According to PBE, SiC(11-20) surface [R-3m, No. 166] (10.8 Å film) has a surface energy per unit area of 2.39 J m⁻². Measurements on SiC (phase not stated) find a mean surface energy of 2.8 J/m² (ceramic).

According to PBEsol, pseudobrookite-type MgTi<sub>2</sub>O<sub>5</sub>(001) surface (15.0 Å film) has a surface energy per unit area of 1.29 J m⁻².

At the LDA level, the (11-20) surface of Al2Cu [P-3m1] (5.7 Å film) (remark: doubtful: it includes the strain energy of another functional's geometry) shows a surface energy per unit area of 1.27 J m⁻².

At the EAM (force field) level, L12 Cu<sub>3</sub>Au(111) surface [Pm-3m, No. 221] (4.4 Å film) shows a surface energy per unit area of 1.32 J m⁻².